Simulation summary

According to r2SCAN, Ca2TiRh5B2 (P4/mbm) has an interband ε2 at 3 eV of 14 and an interband ε2 at 5 eV of 8.1.

At the r2SCAN level, intermetallic LaRuPd2Al4 (#166) shows an interband ε2 at 0.5 eV of 25, an interband ε2 at 0.75 eV of 27, an interband ε2 at 1 eV of 32, an interband ε2 at 1.25 eV of 21, an interband ε2 at 1.5 eV of 19 and an interband ε2 at 2 eV of 15.

At the r2SCAN level, Sr3Mg2Zn (P4/mmm) shows an interband ε2 at 3 eV of 4.8 and an interband ε2 at 5 eV of 2.1.

According to r2SCAN, intermetallic SrYMg2Au4 (#166) has an interband ε2 at 0.5 eV of 84, an interband ε2 at 0.75 eV of 31, an interband ε2 at 1 eV of 15, an interband ε2 at 1.25 eV of 13, an interband ε2 at 1.5 eV of 14 and an interband ε2 at 2 eV of 11.

At the r2SCAN level, Pd8Si2Bi (C2/m) shows an interband ε2 at 0.5 eV of 72, an interband ε2 at 0.75 eV of 40, an interband ε2 at 1 eV of 28, an interband ε2 at 1.25 eV of 21, an interband ε2 at 1.5 eV of 21 and an interband ε2 at 2 eV of 17.

According to r2SCAN, CaIrSi3 (calcium iridium silicide) (#107) has an interband ε2 at 3 eV of 11 and an interband ε2 at 5 eV of 8.5.

At the r2SCAN level, intermetallic BaMg2Tl2 (#139) shows an interband ε2 at 3 eV of 9.1 and an interband ε2 at 5 eV of 4.3.

At the r2SCAN level, Mg2Pt5Ge (magnesium platinum germanide) (#55) shows an interband ε2 at 3 eV of 13 and an interband ε2 at 5 eV of 6.7.

At the r2SCAN level, Nb2MoB6 (P6/mmm) shows an interband ε2 at 0.5 eV of 247, an interband ε2 at 0.75 eV of 68, an interband ε2 at 1 eV of 34, an interband ε2 at 1.25 eV of 24, an interband ε2 at 1.5 eV of 20 and an interband ε2 at 2 eV of 23.

According to r2SCAN, ZrTiCo2 (P4/mmm) has an interband ε2 at 0.5 eV of 35, an interband ε2 at 0.75 eV of 28, an interband ε2 at 1 eV of 15, an interband ε2 at 1.25 eV of 11, an interband ε2 at 1.5 eV of 16 and an interband ε2 at 2 eV of 19.

According to r2SCAN, La2Ag4Zn3In (P-4m2) has an interband ε2 at 0.5 eV of 108, an interband ε2 at 0.75 eV of 42, an interband ε2 at 1 eV of 30, an interband ε2 at 1.25 eV of 18, an interband ε2 at 1.5 eV of 16 and an interband ε2 at 2 eV of 11.

At the r²SCAN+rVV10 level, Ba2MnS4 (barium manganese sulfide) (#139) shows an interband ε2 at 3 eV of 4.2 and an interband ε2 at 5 eV of 4.7.

At the r2SCAN level, intermetallic Sr2Zn5Sn3 (#99) shows an interband ε2 at 3 eV of 17 and an interband ε2 at 5 eV of 5.4.

At the r2SCAN level, intermetallic IrCuIn4 (#123) shows an interband ε2 at 3 eV of 15 and an interband ε2 at 5 eV of 5.3.

At the r2SCAN level, Ir3Si (iridium silicide) (#140) shows an interband ε2 at 3 eV of 29 and an interband ε2 at 5 eV of 11.

At the r2SCAN level, ScHf3C2Se2 (#156) shows an interband ε2 at 0.5 eV of 33, an interband ε2 at 0.75 eV of 22, an interband ε2 at 1 eV of 16, an interband ε2 at 1.25 eV of 17, an interband ε2 at 1.5 eV of 19 and an interband ε2 at 2 eV of 11.

According to r2SCAN, MgHfIr4Zn2 (P4/mmm) has an interband ε2 at 0.5 eV of 34, an interband ε2 at 0.75 eV of 25, an interband ε2 at 1 eV of 15, an interband ε2 at 1.25 eV of 15, an interband ε2 at 1.5 eV of 16 and an interband ε2 at 2 eV of 18.

At the r2SCAN level, Ca2Rh5B2Bi (#127) shows an interband ε2 at 0.5 eV of 49, an interband ε2 at 0.75 eV of 48, an interband ε2 at 1 eV of 29, an interband ε2 at 1.25 eV of 20, an interband ε2 at 1.5 eV of 20 and an interband ε2 at 2 eV of 19.

According to r2SCAN, intermetallic Mg2RhZn6 (#164) has an interband ε2 at 3 eV of 14 and an interband ε2 at 5 eV of 4.0.

At the r2SCAN level, intermetallic Y2PtAu (#26) shows an interband ε2 at 0.5 eV of 77, an interband ε2 at 0.75 eV of 52, an interband ε2 at 1 eV of 36, an interband ε2 at 1.25 eV of 23, an interband ε2 at 1.5 eV of 17 and an interband ε2 at 2 eV of 12.

At the r2SCAN level, Ag3Zn2Ga4 (P3m1) shows an interband ε2 at 3 eV of 7.8 and an interband ε2 at 5 eV of 2.1.

At the r2SCAN level, SrCu3Si (strontium copper silicide) (#129) shows an interband ε2 at 3 eV of 7.1 and an interband ε2 at 5 eV of 5.0.

At the r2SCAN level, intermetallic Sr2AuZn (#11) shows an interband ε2 at 0.5 eV of 63, an interband ε2 at 0.75 eV of 51, an interband ε2 at 1 eV of 26, an interband ε2 at 1.25 eV of 19, an interband ε2 at 1.5 eV of 13 and an interband ε2 at 2 eV of 6.2.

According to r²SCAN+rVV10, intermetallic Ba3Rh2Bi4 (#12) has an interband ε2 at 3 eV of 10 and an interband ε2 at 5 eV of 7.0.

According to r2SCAN, Zr8C3O2 (#12) has an interband ε2 at 0.5 eV of 59, an interband ε2 at 0.75 eV of 36, an interband ε2 at 1 eV of 32, an interband ε2 at 1.25 eV of 24, an interband ε2 at 1.5 eV of 19 and an interband ε2 at 2 eV of 14.

According to r2SCAN, intermetallic LiRu2Ga3 (#65) has an interband ε2 at 3 eV of 9.6 and an interband ε2 at 5 eV of 9.9.

According to r2SCAN, intermetallic Ho3Ni6Ga2 (#229) has an interband ε2 at 3 eV of 10 and an interband ε2 at 5 eV of 6.5.

According to r2SCAN, Fe2Al3Si3 (iron aluminum silicide) (#14) has an interband ε2 at 0.5 eV of 27, an interband ε2 at 0.75 eV of 18, an interband ε2 at 1 eV of 12, an interband ε2 at 1.25 eV of 12, an interband ε2 at 1.5 eV of 13 and an interband ε2 at 2 eV of 16.

According to r2SCAN, Y2CoIr3Si4 (yttrium cobalt iridium silicide) (#115) has an interband ε2 at 3 eV of 9.6 and an interband ε2 at 5 eV of 7.4.

According to r2SCAN, SrRh3B2 (strontium rhodium boride) (#191) has an interband ε2 at 0.5 eV of 26, an interband ε2 at 0.75 eV of 24, an interband ε2 at 1 eV of 24, an interband ε2 at 1.25 eV of 24, an interband ε2 at 1.5 eV of 19 and an interband ε2 at 2 eV of 17.

At the r2SCAN level, CuPtS2 (copper platinum sulfide) (#53) shows an interband ε2 at 3 eV of 8.1 and an interband ε2 at 5 eV of 5.1.

At the r2SCAN level, tetragonal GdSi2 shows an interband ε2 at 3 eV of 13 and an interband ε2 at 5 eV of 9.9.